Simulation summary

* Al2Pt in #225, fluorite structure, [111] tension superimposed on a constant hydrostatic tension of 2 GPa, other stress components relaxed, stress and strain relative to the hydrostatic state: RPBE (remark: past the first instability in r2SCAN) true tensile stress σ at ε = 32.5% 13.3 GPa, true tensile stress σ at ε = 35% 13.0 GPa
* Ru in #194, ordered Sn-for-Ru substitution (1 per 16 Ru sites), charge-neutral Ru15Sn cell with P-6m2 symmetry, under [0001] uniaxial tensile stress, remaining stresses zero: RPBE true tensile stress σ at ε = 1% 4.14 GPa, true tensile stress σ at ε = 2.5% 9.88 GPa, true tensile stress σ at ε = 5% 18.2 GPa, true tensile stress σ at ε = 7.5% 24.4 GPa, true tensile stress σ at ε = 10% 27.6 GPa, true tensile stress σ at ε = 12.5% 27.9 GPa
* AlMo3 in #223, Cr3Si-type, uniaxial tension along [110], other stress components relaxed: r²SCAN true tensile stress σ at ε = 15% 28.8 GPa, true tensile stress σ at ε = 17.5% 30.5 GPa, true tensile stress σ at ε = 20% 31.3 GPa, true tensile stress σ at ε = 22.5% 31.7 GPa, true tensile stress σ at ε = 25% 31.5 GPa, true tensile stress σ at ε = 27.5% 30.9 GPa
* AsIn in #216, uniaxial tension along [100] superimposed on a constant hydrostatic pressure of 4 GPa, other stress components relaxed, stress and strain relative to the hydrostatic state: r²SCAN true tensile stress σ at ε = 15% 9.92 GPa, true tensile stress σ at ε = 17.5% 11.7 GPa, true tensile stress σ at ε = 20% 13.4 GPa